Simulation summary

Sr4(CN2)N2 (space group Pnma) by DFT (r2SCAN) → F_vib(50 K) 62 meV atom⁻¹, F_vib(100 K) 59 meV atom⁻¹, F_vib(200 K) 43 meV atom⁻¹, F_vib(298 K) 19 meV atom⁻¹, F_vib(600 K) -93 meV atom⁻¹, F_vib(1000 K) -297 meV atom⁻¹
BaFeN2 (space group Cmce) by DFT (r2SCAN) → F_vib(50 K) 57 meV atom⁻¹, F_vib(100 K) 54 meV atom⁻¹, F_vib(200 K) 41 meV atom⁻¹, F_vib(298 K) 19 meV atom⁻¹, F_vib(600 K) -86 meV atom⁻¹, F_vib(1000 K) -281 meV atom⁻¹
sodium biselenate (space group P21/c) by DFT (r2SCAN) → F_vib(50 K) 103 meV atom⁻¹, F_vib(100 K) 101 meV atom⁻¹, F_vib(200 K) 90 meV atom⁻¹, F_vib(298 K) 73 meV atom⁻¹, F_vib(600 K) -13 meV atom⁻¹, F_vib(1000 K) -177 meV atom⁻¹
Ba4CaMn2MoO12 (space group R3m) by r2SCAN+U → F_vib(50 K) 59 meV atom⁻¹, F_vib(100 K) 56 meV atom⁻¹, F_vib(200 K) 43 meV atom⁻¹, F_vib(298 K) 22 meV atom⁻¹, F_vib(600 K) -79 meV atom⁻¹, F_vib(1000 K) -269 meV atom⁻¹
α-titanium carbosilicide by DFT (r2SCAN) → F_vib(50 K) 73 meV atom⁻¹, F_vib(100 K) 72 meV atom⁻¹, F_vib(200 K) 65 meV atom⁻¹, F_vib(298 K) 52 meV atom⁻¹, F_vib(600 K) -23 meV atom⁻¹, F_vib(1000 K) -177 meV atom⁻¹
CsCl-type nickel monosilicide by DFT (r2SCAN) → F_vib(50 K) 38 meV atom⁻¹, F_vib(100 K) 35 meV atom⁻¹, F_vib(200 K) 20 meV atom⁻¹, F_vib(298 K) -6 meV atom⁻¹, F_vib(600 K) -126 meV atom⁻¹, F_vib(1000 K) -343 meV atom⁻¹
Sr6CdZr(BO3)6 (space group R-3) by DFT (r2SCAN) → F_vib(50 K) 86 meV atom⁻¹, F_vib(100 K) 84 meV atom⁻¹, F_vib(200 K) 74 meV atom⁻¹, F_vib(298 K) 57 meV atom⁻¹, F_vib(600 K) -28 meV atom⁻¹, F_vib(1000 K) -193 meV atom⁻¹
SmRuSi (space group P4/nmm) by DFT (r2SCAN) → F_vib(50 K) 35 meV atom⁻¹, F_vib(100 K) 31 meV atom⁻¹, F_vib(200 K) 13 meV atom⁻¹, F_vib(298 K) -15 meV atom⁻¹, F_vib(600 K) -145 meV atom⁻¹, F_vib(1000 K) -375 meV atom⁻¹